Computed values

r2SCAN with spin-orbit coupling predicts that Be4GaAsTe4 (Imm2) has a VBM spin splitting (r2SCAN) of 2 meV, a Rashba parameter at the VBM (r2SCAN) of 0.25 eV Å, a fraction of the valence-band-edge spin texture along a single axis (r2SCAN) of 92 %, an overall uniaxial spin fraction at the valence band maximum in r²SCAN of 80 % and a CBM spin splitting (r2SCAN) of 10 meV. r2SCAN with spin-orbit coupling gives tetragonal scheelite VBiO4 (I41/a) a VBM spin splitting (r2SCAN) of 0.000 meV, a Rashba parameter at the VBM (r2SCAN) of 0.00 eV Å, a CBM spin splitting (r2SCAN) of 0.000 meV, an α_R (CBM, r2SCAN) of 0.00 eV Å and a valley splitting at the valence band maximum (r2SCAN) of 0.000 meV. r2SCAN with spin-orbit coupling predicts that Be4TeSe3 (R3m) has a VBM spin splitting (r2SCAN) of 0.000 meV, a Rashba parameter at the VBM (r2SCAN) of 0.00 eV Å, a CBM spin splitting (r2SCAN) of 0.000 meV, an α_R (CBM, r2SCAN) of 0.02 eV Å and a valley splitting at the valence band maximum (r2SCAN) of 0.000 meV. r2SCAN with spin-orbit coupling gives double perovskite UZnBa2O6 a VBM spin splitting (r2SCAN) of 0.000 meV, a Rashba parameter at the VBM (r2SCAN) of 0.00 eV Å, a CBM spin splitting (r2SCAN) of 0.000 meV, an α_R (CBM, r2SCAN) of 0.00 eV Å and a valley splitting at the valence band maximum (r2SCAN) of 0.000 meV. r2SCAN with spin-orbit coupling gives Li3IrF6 (R3) a VBM spin splitting (r2SCAN) of 10 meV, a Rashba parameter at the VBM (r2SCAN) of 0.05 eV Å, a CBM spin splitting (r2SCAN) of 13 meV and a valley splitting at the valence band maximum (r2SCAN) of 0.000 meV. r2SCAN with spin-orbit coupling gives SnCsI3 (Cmcm) a VBM spin splitting (r2SCAN) of 0.000 meV, a Rashba parameter at the VBM (r2SCAN) of 0.00 eV Å, a CBM spin splitting (r2SCAN) of 0.000 meV, an α_R (CBM, r2SCAN) of 0.00 eV Å and a valley splitting at the valence band maximum (r2SCAN) of 0.000 meV. r2SCAN with spin-orbit coupling gives AlTlF6 (R-3) a VBM spin splitting (r2SCAN) of 0.000 meV, a Rashba parameter at the VBM (r2SCAN) of 0.00 eV Å, a CBM spin splitting (r2SCAN) of 0.000 meV, an α_R (CBM, r2SCAN) of 0.00 eV Å and a valley splitting at the valence band maximum (r2SCAN) of 0.000 meV. r2SCAN with spin-orbit coupling predicts that ZnPbF6 (R-3) has a VBM spin splitting (r2SCAN) of 0.000 meV, a Rashba parameter at the VBM (r2SCAN) of 0.00 eV Å, a CBM spin splitting (r2SCAN) of 0.000 meV, an α_R (CBM, r2SCAN) of 0.00 eV Å and a valley splitting at the valence band maximum (r2SCAN) of 0.000 meV. r2SCAN with spin-orbit coupling predicts that SnCaBa (Pnma) has a VBM spin splitting (r2SCAN) of 0.000 meV, a Rashba parameter at the VBM (r2SCAN) of 0.00 eV Å, a CBM spin splitting (r2SCAN) of 0.000 meV, an α_R (CBM, r2SCAN) of 0.00 eV Å and a valley splitting at the valence band maximum (r2SCAN) of 0.000 meV. r2SCAN with spin-orbit coupling gives PbSbO3Cl (R-3) a VBM spin splitting (r2SCAN) of 0.000 meV, a Rashba parameter at the VBM (r2SCAN) of 0.00 eV Å, a CBM spin splitting (r2SCAN) of 0.000 meV, an α_R (CBM, r2SCAN) of 0.00 eV Å and a valley splitting at the valence band maximum (r2SCAN) of 0.000 meV. r2SCAN with spin-orbit coupling gives Zn2GaSe3Br (P1) a VBM spin splitting (r2SCAN) of 2 meV, a Rashba parameter at the VBM (r2SCAN) of 0.15 eV Å, a fraction of the valence-band-edge spin texture along a single axis (r2SCAN) of 100 %, an overall uniaxial spin fraction at the valence band maximum in r²SCAN of 99 % and a CBM spin splitting (r2SCAN) of 0.000 meV. r2SCAN with spin-orbit coupling gives Bi2Mg2Ra (P-3m1) a VBM spin splitting (r2SCAN) of 0.000 meV, a Rashba parameter at the VBM (r2SCAN) of 0.00 eV Å, a CBM spin splitting (r2SCAN) of 0.000 meV, an α_R (CBM, r2SCAN) of 0.00 eV Å and a valley splitting at the valence band maximum (r2SCAN) of 0.000 meV. r2SCAN with spin-orbit coupling gives PbSi2O6 (P-31m) a VBM spin splitting (r2SCAN) of 0.000 meV, a Rashba parameter at the VBM (r2SCAN) of 0.00 eV Å, a CBM spin splitting (r2SCAN) of 0.000 meV, an α_R (CBM, r2SCAN) of 0.00 eV Å and a valley splitting at the valence band maximum (r2SCAN) of 0.000 meV.